At the r2SCAN level, MnFeSi2 [P2_1] shows a net magnetization of 0.79 μB/atom.
At the r2SCAN level, Zr6Rh7Al16 [Fm-3m] (remark: the magnetic order is undecided) shows a net magnetization of 0.08 μB/atom.
According to r2SCAN, LaPd2In [P63/mmc] has a net magnetization of 0.00 μB/atom.
At the HSEsol level, Na2HgGeTe4 [I-4] shows a net magnetization of 0.00 μB/atom.
At the optB86b-vdW level, Nb3Se2 [I4/mmm] shows a net magnetization of 0.00 μB/atom.
According to r2SCAN+rVV10, CsAu4Bi4 [P4_2/nmc] has a net magnetization of 0.00 μB/atom.
At the r2SCAN level, pseudobrookite-type trititanium pentoxide shows a net magnetization of 0.25 μB/atom.
At the r2SCAN+U level, SrFeSbO5 [P-1] shows a net magnetization of 0.00 μB/atom.
At the r2SCANh level, TbSnO3Cl [C2/m] (remark: 4f moments left out) shows a net magnetization of 0.00 μB/atom.
According to r2SCAN+rVV10, Sb5Se5S2 [C2/m] has a net magnetization of 0.00 μB/atom.
According to HSE06, Na3LaO3 [R-3] has a net magnetization of 0.00 μB/atom.
According to HSE06+D3, cadmium thiogallate [I-4] has a net magnetization of 0.00 μB/atom.
At the r2SCANh level, chalcopyrite silver aluminum sulfide shows a net magnetization of 0.00 μB/atom.
According to HSEsol, Ga2AlAsSe3 [P1] has a net magnetization of 0.00 μB/atom.
At the r2SCAN+rVV10 level, InAlO2 [R-3m] shows a net magnetization of 0.00 μB/atom.
At the r2SCAN level, Sb3O4F [P2/c] shows a net magnetization of 0.00 μB/atom.
According to r2SCAN, TaMo [Cmmm] has a net magnetization of 0.00 μB/atom.
According to r2SCAN, Cu2ZnIn2S5 [C222_1] has a net magnetization of 0.00 μB/atom.
At the r2SCAN+U level, CaNb4VO12 [P1] shows a net magnetization of 0.00 μB/atom.
At the r2SCAN level, La3Cu3Sb4 [I-43d] shows a net magnetization of 0.00 μB/atom.
According to HSE06, CaY2Te4 [P2/m] has a net magnetization of 0.00 μB/atom.
According to r2SCAN, Y3Ti2N4 [C2/m] has a net magnetization of 0.00 μB/atom.
According to r2SCAN, Ti2NiSi2 [C2/m] has a net magnetization of 0.00 μB/atom.
At the r2SCAN+rVV10 level, BaMg2P2 [P-3m1] shows a net magnetization of 0.00 μB/atom.
According to r2SCAN+rVV10, Sc4SbS2 [C2/m] has a net magnetization of 0.00 μB/atom.
According to HSE06, Sr4HfTi3O12 [I4mm] has a net magnetization of 0.00 μB/atom.
According to r2SCAN, CaRu2SiC [Cmcm] has a net magnetization of 0.00 μB/atom.
At the r2SCAN level, AcAs [Fm-3m] shows a net magnetization of 0.00 μB/atom.
At the HSE06 level, KGaPH [P3m1] shows a net magnetization of 0.00 μB/atom.
At the r2SCAN+rVV10 level, Mg2SnS4 [Pnma] shows a net magnetization of 0.00 μB/atom.
At the r2SCAN level, Th4N [Pm-3m] shows a net magnetization of 0.00 μB/atom.
According to r2SCAN, Sr2Pt8P [Amm2] has a net magnetization of 0.00 μB/atom.